polar orthorhombic (Pca21) Hf0.75Zr0.25O2 with Gd on 6.25% of the cation sites and compensating vacancies on 1.56% of the O sites, fully relaxed, one Hf23Zr7Gd2O63 special quasirandom structure (SQS), single-domain, x_1 along the long axis and x_3 along P, with P referenced to fluorite by LDA (remark: not checked against measurements) => C11 399 GPa, C22 390 GPa, C33 379 GPa, C23 133 GPa, C13 132 GPa, C12 165 GPa
Al/F co-substituted polar orthorhombic Hf0.5Zr0.5O2, Al at 6.25% of the cation sublattice and F at 3.12% of the anion sublattice, fully relaxed, one Hf15Zr15Al2O62F2 special quasirandom structure (SQS), single-domain, x_1 along the long axis and x_3 along P, with P referenced to fluorite by PBEsol (remark: not checked against measurements) => C11 328 GPa, C22 373 GPa, C33 372 GPa, C23 128 GPa, C13 99 GPa, C12 128 GPa
wurtzite ZnO:Ce with 2.08% cation-site substitution and 2.08% of cation sites vacant for charge compensation, stress-free, Zn46CeO48 SQS supercell, one configuration, monodomain by PBEsol (remark: not checked against measurements) => C11 183 GPa, C12 110 GPa, C13 99 GPa, C33 207 GPa, C44 33 GPa
polar orthorhombic (Pca21) Hf0.5Zr0.5O2 with Mg on 6.25% of the cation sites and compensating vacancies on 3.12% of the O sites, (111) film, -2% biaxial strain, Hf15Zr15Mg2O62 SQS cell, single domain, axis 1 = long axis, axis 3 ∥ P (fluorite reference) by LDA (remark: not checked against measurements) => C11 397 GPa, C22 409 GPa, C33 405 GPa, C23 150 GPa, C13 142 GPa, C12 176 GPa
polar orthorhombic HfO2 doped with 3.12% Mg (cation-site basis) with both compensating (1.56%) and uncompensated (1.56%) vacancies on the O sites, fully relaxed, one Hf31MgO62 special quasirandom structure (SQS), single-domain, x_1 along the long axis and x_3 along P, with P referenced to fluorite by r2SCAN (remark: not checked against measurements) => C11 367 GPa, C22 394 GPa, C33 395 GPa, C23 129 GPa, C13 108 GPa, C12 140 GPa
polar orthorhombic HfO2 (space group Pca2_1) with 6.25% of the cations replaced by Ba and 12.5% by Ta, fully relaxed, one Hf26Ta4Ba2O64 special quasirandom structure (SQS), single-domain, x_1 along the long axis and x_3 along P, with P referenced to fluorite by PBEsol (remark: not checked against measurements) => C11 322 GPa, C22 341 GPa, C33 331 GPa, C23 115 GPa, C13 98 GPa, C12 128 GPa
wurtzite GaN co-doped with Ca (12.5% of cation sites) and Ge (12.5% of cation sites), stress-free, Ga36Ca6Ge6N48 SQS supercell, one configuration, monodomain by PBEsol (remark: not checked against measurements) => C11 277 GPa, C12 120 GPa, C13 96 GPa, C33 291 GPa, C44 74 GPa
polar orthorhombic (Pca21) Hf0.5Zr0.5O2 with Sr on 3.12% of the cation sites, compensating vacancies on 1.56% of the O sites and uncompensated vacancies on 1.56% of the O sites, stress-free, one quasi-random Zr16Hf15SrO62 cell, single domain, axis 1 the long one and 3 along the polarization as counted from fluorite by r2SCAN (remark: not checked against measurements) => C11 338 GPa, C22 384 GPa, C33 381 GPa, C23 129 GPa, C13 109 GPa, C12 136 GPa
polar orthorhombic (Pca21) ZrO2 with Ga on 12.5% of the cation sites and compensating vacancies on 3.12% of the O sites, (111) film at 0% biaxial strain, one quasi-random Zr28Ga4O62 cell, single domain, axis 1 the long one and 3 along the polarization as counted from fluorite by LDA (remark: not checked against measurements; the polar phase is strongly distorted) => C11 304 GPa, C22 371 GPa, C33 378 GPa, C23 132 GPa, C13 112 GPa, C12 142 GPa
wurtzite ZnO co-doped with Li (8.33% of cation sites) and Y (8.33% of cation sites), stress-free, Zn40Li4Y4O48 SQS supercell, one configuration, monodomain by PBEsol (remark: not checked against measurements) => C11 172 GPa, C12 105 GPa, C13 93 GPa, C33 155 GPa, C44 33 GPa
wurtzite ZnO with 25% Ca on the cation sublattice, film orientation (0001), +2% biaxial strain, single quasi-random Zn36Ca12O48 supercell, mono-domain by PBEsol (remark: not checked against measurements) => C11 165 GPa, C12 103 GPa, C13 91 GPa, C33 120 GPa, C44 39 GPa